{"compound": "RbZnAuS2", "space_group": "Cmme", "method": "HSE06 hybrid DFT", "lowest q = 0 optical phonon frequency ν_opt (minus sign if imaginary) [cm^-1]": 27.36}